First-principles data

LDA gives a two-dimensional structure of Mo2O8Zr (+1% in-plane biaxial strain) an electron affinity of 5.8 eV.
PBE predicts that Cu2Te [I41/amd] has a formation energy of 0.2 eV/atom. When Cu2Te (phase not stated) is measured, the formation enthalpy is -10 kcal/mol (298 K).
PET-MAD-S 1.6 (machine-learned potential) gives Al3GaInP5 [Imm2, No. 44] a lowest optical phonon at the zone centre (negative if imaginary) of 68.75 cm⁻¹.
rev-vdW-DF2 predicts that WNbS4 [P-6m2] (on the lattice of WReS4) has a density of states within about 0.2 eV of the Fermi level of 0.418 states/eV per atom.
PBE predicts that ZrTaCN [R3m] (+3% biaxial strain in the (0001) plane) has a volume of 12 Å³/atom.
MACE-MPA-0 (machine-learned potential) gives SnSiGe2 [P3m1] a formation energy of 0.1 eV/atom.
rev-vdW-DF2 gives molybdenite (MoS2) [P63/mmc, No. 194] (under an applied pressure of 1 GPa) a lattice constant a of 3.158 Å, a lattice constant c of 12.14 Å, a density of 5.069 g/cm³, a mean distance to the nearest neighbour of 2.406 Å and a mean distance from the S site to its 3 nearest neighbours of 2.406 Å. As measured, MoS2 (P63/mmc) at ambient pressure has a = 3.16 Å and a density of 4.96 g/cm³.
r²SCAN gives LuMgOsY [F-43m, No. 216] a volume of 21 Å³/atom.
PET-OMat-S (machine-learned potential) predicts that N2ScTi [P4mm, No. 99] has a shear modulus (Hill average) of 160.4 GPa, a Young's modulus (Hill average) of 388.0 GPa, a highest zone-centre vibration of the computed cell of 589.6 cm⁻¹ and an energy relative to the P4/mmm order with 22% unlike pairs of 1.264 meV/atom.
MACE-MPA-0 (machine-learned potential) predicts that Ge2HfO8Zr [Cm, No. 8] has a formation energy of -2.6 eV/atom.
rigid-ion Morse (force field) gives BaCaO6Zr2 [Cmmm, No. 65] a volume of 14 Å³/atom.
r²SCAN gives AuLi2Sn [F-43m, No. 216] (under an applied pressure of 5 GPa) a density of states within about 0.2 eV of the Fermi level of 0.229 states/eV per atom and a mean Fermi velocity of 11.29 10⁵ m/s.
r²SCAN predicts that NiTiTl [P-62m, No. 189] has a net magnetic moment of 0.2 μB/atom.
PBEsol predicts that O6Sn3Ti [P4/mmm, No. 123] has a formation energy of -1.8 eV/atom.
PBEsol gives tetragonal PSn a bulk modulus of 68 GPa.
r²SCAN gives BiKNbO6Sr [F-43m, No. 216] a density of states within about 0.2 eV of the Fermi level of 0.170 states/eV per atom.